First-principles data

When a Zn atom (in C2H5Zn; bonded to C, and to 2 O of the surface) of the adsorbed product of the step O-H* + ZnEt2 → O-ZnEt* + C2H6 on hydroxylated ZnO(10-10) surface of wurtzite with 3.0 terminal OH, 3.0 bridging OH and 3.0 H<sub>2</sub>O molecules per nm² (adsorption density 0.75 nm⁻²) is calculated with PBEsol ΔSCF on r²SCAN+rVV10 geometries (remark: not checked against measurements; the product may have lower forms), the core-level Zn 2p3/2 binding-energy shift (relative to Zn bonded to 2 C in gaseous ZnEt2) is -1.82 eV.